Computed values

formula & case & method & remark & reaction energy relative to isolated adsorbed species, without coadsorbate interactions [eV] \\
\hline
reaction Ru(acac)2* + H* → Ru(acac)* + Hacac* on Al/Ru-terminated RuAl(110) & Hacac: acetylacetone (enol), acac: acetylacetonate & r2SCAN+rVV10//rev-vdW-DF2 & this method puts whole depositions too far uphill; the slab's lower magnetic state isn't used & 0.83 \\